Simulation summary

interstitial H in non-crystalline In-W oxide of metal ratio In:W = 5:1 (S2 (165-atom structural model)) was studied in HSE06 (remark: a learned potential made the glass; not checked against measurements; the RPA puts such levels lower in energy), where its thermodynamic transition level (+1/-1) below EC (most favorable site per charge state, only hydride configurations at q = -1) equals -0.73 eV and its (+1/-1) charge transition level below the conduction band minimum, between the most stable site of each charge state equals -0.36 eV.

A Ga atom (bonded to 4 O; 3.98 Å from the defect) at an O vacancy holding one H (charge +1; as H on metal; the missing O was bonded to 1 Ga and 3 Zn; nearest metals Ga at 1.9 Å, Zn at 2.0 Å, Zn at 2.5 Å, Zn at 2.6 Å and Zn at 3.5 Å) in non-crystalline Ga-Zn oxide of metal composition Ga:Zn = 1:2 was studied in r2SCAN (remark: not checked against measurements; a learned potential made the glass; without the cell's charged background, about 0.2 eV higher per unit of positive charge; with the core hole its sign may differ), where its initial-state chemical shift of the Ga 1s binding energy from its mean in the defect-free film equals -0.10 eV and its initial-state Ga 1s core-level shift (CLS) from the same atom's binding energy in the pristine structure equals 0.09 eV.

Within r2SCAN+rVV10//rev-vdW-DF2, AlH(CH3)2* on Al-terminated θ-CuAl2(001) with 6.8 I* per nm² already present (lateral cell area: 1.46 nm²) (remark: the same calculation in rev-vdW-DF2 missed its lab check on clean surfaces; the surface itself rearranges; an adsorbed state may be short-lived) is found to have an adsorption energy ΔE_ads (exothermic negative) of -1.16 eV.

InGaZnO4 (R3m) with As on 11.1% of the Ga sites (1.4×10²¹ cm⁻³) (crystal with Ga and Zn in separate layers, periodic array of neutral dopants, at the undoped r2SCAN lattice, site symmetry m, no spin-orbit coupling) was studied in HSE06 on r2SCAN geometries (remark: not checked against measurements), where its theoretical intrinsic band gap of the host material equals 2.995 eV.

An O atom (bonded to 1 In and 2 Ga; 2.43 Å from the defect) at an O vacancy holding one H (charge +1; as H on metal; the missing O was bonded to 1 In and 3 Ga; nearest metals Ga at 1.9 Å, Ga at 1.9 Å, Ga at 2.2 Å, In at 2.3 Å and Ga at 3.4 Å) in non-crystalline In-Ga oxide of metal composition In:Ga = 1:2 was studied in LAK on r2SCAN geometries (remark: such values missed their lab check; a learned potential made the glass), where its electric quadrupole coupling constant C_Q of the O-17 nucleus equals 5.15 MHz.

Within PBEsol at r2SCAN's lattice, the (Hf_Al–H_i) defect complex in wurtzite aluminum nitride (charge -1, C1 symmetry, local vibrational mode: the 3rd highest of 3) is found to have a harmonic frequency of 1234 cm-1.

Within r2SCAN with half a core hole, an O atom (neighbours Zn at 1.87 Å (which has 4 O), Zn at 1.88 Å (4 O), Zn at 1.93 Å (4 O); 2.94 Å from the defect) at an O vacancy (charge 0; the missing O was bonded to 2 In and 1 Zn; nearest metals In at 2.0 Å, In at 2.1 Å, Zn at 2.6 Å, Zn at 2.8 Å and Zn at 3.4 Å) in non-crystalline In-Zn oxide of metal composition In:Zn = 1:3 (1 eV broadening applied, energy calibrant: measured ZnO peak) (remark: not checked against measurements; a learned potential made the glass; it may ionize in a larger cell) is found to have an O K-edge absorption intensity at the top of peak 1 of 4 (as a cross section) of 1.08 Mb, a σ_abs at O K-edge peak 2 of 4 of 0.90 Mb, an O K-edge absorption cross section at the 3rd of 4 peaks of 0.69 Mb and a photoabsorption cross-section σ at O K-edge peak 4 of 4 of 0.59 Mb.

the reaction CF2O* → CFO* + F* on Pt(111) was studied in r2SCAN+rVV10//rev-vdW-DF2 (remark: not checked against measurements), where its surface reaction energy ΔE, each adsorbate in its own cell equals -0.17 eV.

Within HISS, interstitial H near the interface of amorphous Al2O3 on amorphous SiO2 (0.7 Å into the amorphous SiO2 from interface 1, bonded to 1 O at charge +1, bonded to 2 Al at charge -1) (remark: one site in one model; its depth differs with its charge; the same calculation in HSE06 missed its lab check) is found to have a trap energy ET − EV for the +1/-1 transition, with respect to the a-Al2O3 valence band of 4.39 eV.

Within r2SCAN+rVV10, the band of the rock of CH3 bonded to Si (mixed with the antisymmetric Si-C stretch of CH3 bonded to Si; the 2nd highest in wavenumber of 3 such; 2 modes per cell) at the reacting site before the step O-SiMe3* + HfCl4 → O-HfCl3* + SiMe3Cl (earlier: SiMe3(NMe2) binds at O-H and loses NMe2 as HNMe2) on (101)-oriented alpha-cristobalite SiO2 with 4.9 Q3 Si-OH surface sites per nm² (A_cell = 1.6 nm²) (remark: such values missed their lab check in r2SCAN+rVV10) is found to have an intensity-weighted centroid of the harmonic frequencies of 763 cm-1 and a ν̃_harm with H replaced by ²H of 622 cm-1.

Within RPBE//rev-vdW-DF2, AlH(CH3) adsorbed on Al-terminated RuAl(100) precovered with 1.9 dmbd per nm² (1.61 nm² cell, dmbd: 2,3-dimethylbutadiene) (remark: the same calculation in rev-vdW-DF2 missed its lab check on clean surfaces; the program warned about an electronic state; the clean surface's cell may differ in width) is found to have an adsorption energy difference from the bare surface (positive if weaker) of 0.00 eV.

An O atom (bonded to 2 In and 2 Zn; 3.66 Å from the defect) at an O vacancy with one H 2.9 Å away (charge -1; as H on metal; the missing O was bonded to 1 In and 3 Zn; the metals nearest to the vacant site are Zn at 1.5 Å, Zn at 1.6 Å, Zn at 1.9 Å, In at 2.7 Å and In at 2.9 Å) in non-crystalline In-Zn oxide of metal composition In:Zn = 1:2 was studied in r2SCAN (remark: such values missed their lab check; a learned potential made the glass; metals trap two of the electrons, and in HSE06 such forms are almost never as stable as charge +1), where its electric quadrupole coupling constant C_Q of the O-17 nucleus equals 2.53 MHz and its electric-field-gradient (EFG) asymmetry η equals 0.71.

An F atom (bonded to C; F-C 1.36 Å; one of 4 alike) of intact adsorbed hexafluorobutadiene on hydroxylated monoclinic HfO2(-111), with 2.3 terminal OH and 2.3 bridging OH per nm² (coverage 0.76 per nm²) was studied in PBEsol ΔSCF on r2SCAN+rVV10 geometries (remark: not checked against measurements; a bond of the surface opens), where its F 1s core-electron binding-energy shift relative to molecular C4F6 in the gas phase, F bound to C, mean over 4 atoms equals -2.59 eV.

The etch step (*Ge)(*GeH)2Ge• + CH3F(g) → (*Ge)(*GeH)2GeF + CH3(g) (the dangling bond taking F from CH3F) on Ge(110), with one H on each top Ge atom (1.36 nm² cell) was studied in r2SCAN+rVV10 (remark: this method missed its lab check on barriers; semilocal DFT tends to lower or remove radicals' barriers), where its Ea (from the adsorbed state) equals 0.98 eV, its ΔETS vs. isolated reactants equals 0.80 eV, its backward activation energy Ea,b (adsorbed products as reference) equals 1.03 eV and its overall activation energy (maximum energy rise from any state to any later state, desorption included) equals 0.98 eV.

Mg-doped Σ19 (116)[1-10] symmetric tilt grain boundary in bcc Mo (solute on the Mo site 3.1 Å away from the interface plane, boundary area of 0.61 nm² per solute atom) was studied in r2SCAN (remark: this method missed its lab check), where its dopant or impurity segregation energy, bulk Mo substitutional site as zero (negative if trapped) equals -0.36 eV.

α-Ga2O3:Nb (R-3c) with Nb_Ga on 6.25% of Ga sites, 2.6×10²¹ cm⁻³ (periodic charge-neutral doping, pristine r2SCAN lattice constants, SOC not included) was studied in HSE06 on r2SCAN geometries (remark: not checked against measurements), where its ε̄_d(maj) − EV of the Nb d level in the conduction band, majority spin equals 6.39 eV, its bottom of the majority-spin Nb d level in the conduction band, above the valence band edge equals 6.29 eV, its upper edge of the majority-spin Nb d band in the conduction band, above the VBM equals 6.53 eV, its occupation of the Nb d level in the conduction band in the majority-spin channel equals 0.0 % and its share on Nb of the majority-spin Nb d level in the conduction band equals 72 %.